DFT (r2SCAN) run on cubic perovskite BaRuO3 finished: density of states at the Fermi level = 0.241 states/eV per atom, spin polarisation in the vicinity of the Fermi level = -56.97 %, G_H = 102.1 GPa, polycrystalline Young's modulus (Hill) = 255.8 GPa, elastic stiffness coefficient c11 = 326.8 GPa, elastic stiffness coefficient c12 = 94.87 GPa
vdW-DF-cx run on intermetallic Mg7Li in P-6m2, hexagonal finished: ΔH_f = -0.02 eV/atom
DFT-PBEsol run on CuTiF6 in P-1 finished: density = 3.554 g/cc, average nearest-neighbor distance = 1.873 Å, lattice constant a = 5.091 Å, b = 5.232 Å, unit-cell edge length c = 5.298 Å, average distance from the Ti site to its 6 nearest neighbors = 1.874 Å
r²SCAN+rVV10 run on tantalum tungsten nitride (TaWN2) in Cm, monoclinic, (001) biaxial strain, ε = +1.6% finished: N(E) within ~0.4 eV of E_F = 0.407 states/eV per atom
revTPSS run on ordered Ga0.4Al0.6P0.8As0.2 in R3m, rhombohedral (remark: doubtful: it includes the strain energy of another functional's geometry) finished: ΔH_f = -0.47 eV/atom
LDA+U run on CoBi2GeO6 in R3, rhombohedral finished: N(E) within ~0.2 eV of E_F = 0.486 states/eV per atom, spin polarisation in the vicinity of the Fermi level = -100 %, largest atomic spin magnetic moment = 2.590 μB
PBE+D3 run on hexagonal LiI, (0001) biaxial strain, ε = -0.75% finished: electron band mass = 0.34 m_e
SevenNet-0 (machine-learned potential) run on Zr3CN2 in P-3m1, -2% biaxial strain in the (0001) plane finished: strain energy = 12.50 meV per atom, mean in-plane stress σ_∥ (positive = tensile) = -8.136 GPa